| compound | space group | case | functional | remark | result |
|---|---|---|---|---|---|
| Sn2HgAs2 | C2/m, monoclinic | non-spin-polarized | r2SCAN+rVV10 | - | heat of formation 0.0 eV per atom |
| Ga2MnCr3 | P4/mmm, tetragonal | - | r²SCAN | - | bulk modulus 85 GPa |
| MgAg2SiSeS3 | Cm, monoclinic | (010)-oriented surface, sites: 1 | the study of adsorption in the RPA (on RPBE's orbitals and r2SCAN's structures) | - | CO adsorption energy (RPA) -0.50 eV |
| RhRu3 | Pmmn, orthorhombic | - | r²SCAN | - | mean atomic volume 14 A^3/atom |
| Sr3Pd4As4 | Pmmm | (110) surface | r²SCAN | - | surface energy γ 0.9 J/m^2 |
| Zn2LaPN4 | I-42m, tetragonal | - | an estimate of Ce³⁺'s light (r2SCAN+U ΔSCF and a learned potential's force constants) | - | estimated ΔE_Stokes(Ce³⁺) 0.13 eV; estimated FWHM of each of the two Ce³⁺ emission bands at 300 K 150 meV |
| Cu3AsTe4 | I-42m, tetragonal | - | r²SCAN | - | crystal density 6.08 g cm⁻³; decomposition energy (negative if stable) 6 meV/atom; atomization energy per atom 3.02 eV per atom; electronic density of states at the Fermi level N(EF) 0.29 per eV per atom |
| Pd5TiSi | P4/mmm, tetragonal | - | r2SCAN+rVV10 | - | bulk modulus 198 GPa |
| Cu2GeTe2S | Cmc21, orthorhombic | (001)-oriented surface | r2SCAN+rVV10 | - | surface energy γ 0.4 J/m^2 |
| ZrCa2O4 | Pbam, orthorhombic | - | r²SCAN | - | mean atomic volume 13 A^3/atom |
| Ge2Te3 | P-3, trigonal | - | HSE06 | - | calculated energy gap 1.7 eV |
| PbIBr | Pnma, orthorhombic | - | r2SCAN+rVV10 | - | crystal density 6.81 g cm⁻³; decomposition energy (negative if stable) -2 meV/atom; atomization energy per atom 2.91 eV per atom |
| Au7Cr | Fm-3m, cubic | - | r²SCAN | - | bulk modulus 147 GPa |
| Al3Zr2C4 | P63/mmc, hexagonal | Si in dilute solid solution | r²SCAN | - | heat of solution of silicon on the carbon sublattice 1.83 eV; enthalpy of solution of Si substituting for C at the solubility limit 2.05 eV; Si_C defect relaxation volume ΔV_rel 14.1 Å^3 |
| Ga7ScAg16B8Se32 | I-4, tetragonal | - | HSE06 | - | calculated energy gap including spin-orbit interaction 1.93 eV; crystal density 5.68 g cm⁻³; decomposition energy (negative if stable) 34 meV/atom |
| BiPd2Tb5 | I4/mcm, tetragonal | (001)-oriented surface | r²SCAN | on the Bi side of (001), with the saddle 0.71 eV below the gas | dissociative adsorption barrier of gas-phase H2S (r2SCAN) 0.00 eV |